DFT results

Within r2SCAN, LiHfPdGa (F-43m) (in the unit cell of LiTiPdGa) is found to have an average distance from each atom to its closest neighbor of 2.640 angstrom and an average Hf-site bond length (8 nearest neighbors) of 2.640 angstrom.
Al5N2P2As (Imm2) was studied in r2SCAN (remark: without LO-TO splitting), where its highest optical phonon frequency at Γ equals 596 cm⁻¹.
CdMg2Se3 (Immm) was studied in PBEsol (remark: doubtful), where its average high-frequency dielectric constant equals 8.233 and its long-wavelength refractive index n∞ averaged over polarisation directions equals 2.869.
Within r2SCAN, Cu7Al (Fm-3m) is found to have an electron-phonon resistivity at 300 K of 3 micro-ohm cm.